{"compound": "triclinic Cu3Nb2O8", "space_group": "#2", "system": "As_Nb, 1/4 substitution", "method": "r2SCAN meta-GGA", "remark": "not the ground state", "density of electronic states g(E) within roughly 0.4 eV on either side of the Fermi level [states/eV per atom]": 0.049, "degree of spin polarisation around EF [%]": -14.42, "net spin magnetisation per cell [μB]": 5.999, "maximum local spin moment [μB]": 0.661}
{"compound": "trigonal HgSb2", "space_group": "#164", "system": "N_i×, 27-atom supercell", "method": "BEEF-vdW", "density of electronic states g(E) within roughly 0.4 eV on either side of the Fermi level [states/eV per atom]": 0.311}